Computed values

Compound & Symmetry & System & experimental value & Method & Remark & Result \\
\hline
In2Ni4Au3 & C2/m, #12 & biaxially strained by +2% in the (001) plane, cell otherwise fixed & - & HSE03+SOC & - & density of states within about 0.2 eV of the Fermi level 0.379 states/eV per atom \\
CoRhZr2 & R-3m, #166 & - & - & PET-OMat-S (machine-learned potential) & - & shear modulus (Hill average) 20.79 GPa; Young's modulus (Hill average) 59.62 GPa; highest zone-centre vibration of the computed cell 192.2 cm⁻¹; Poisson's ratio (Hill average) 0.434; longitudinal speed of sound in a polycrystal 4.615 km/s; transverse speed of sound in a polycrystal 1.579 km/s \\
PtCe & Pm-3m, #221 & - & PtCe (Cmcm): formation enthalpy -207.6 kJ/mol (298 K, high temperature calorimetry) & DFT (PBEsol) & - & formation energy -0.8 eV per atom \\
C3H3IN2O3 & P21/m & at 4.5 GPa & - & rVV10 & without LO-TO splitting & highest zone-center phonon frequency 3152 cm⁻¹ \\
SnSr3H2 & Cmcm, #63 & - & - & PET-OMat-S (machine-learned potential) & without LO-TO splitting & highest zone-center phonon frequency 974 cm⁻¹ \\
PdWV6 & I4/mmm, #139 & - & - & SevenNet-0 (machine-learned potential) & - & volume 14 Å³ per atom \\
In3AgAu2Y2Ca & Cm, #8 & - & - & r²SCAN+rVV10+SOC & doubtful: it includes the strain energy of another functional's geometry & formation energy -0.8 eV per atom \\
C7H6Bi2 & P21, #4 & - & - & r²SCAN+D3(BJ) & doubtful & mean electron effective mass 2.42 electron masses \\
La3Mn2N3P2 & I4/mmm & - & - & HSE06 hybrid DFT & - & volume 16 Å³ per atom \\
CaSr2RhO5 & Immm & - & - & HSE06 hybrid DFT & doubtful: the k-mesh, or the interpolation on it, may be too coarse & density of states within about 0.2 eV of the Fermi level 0.087 states/eV per atom \\
Cr4Mg & I4/m & on the lattice of Cr4Al & - & DFT (PBEsol) & - & elastic constant C33 396.3 GPa; elastic constant C44 61.09 GPa; Poisson's ratio (Hill average) 0.357; longitudinal speed of sound in a polycrystal 7.078 km/s; transverse speed of sound in a polycrystal 3.334 km/s; elastic Debye temperature 492.7 K \\
TlOBr & Pmmn & on the lattice of TlOCl & - & r²SCAN+D3(BJ) & - & mean distance to the nearest neighbour 2.377 Å; mean distance from the Br site to its 2 nearest neighbours 2.698 Å \\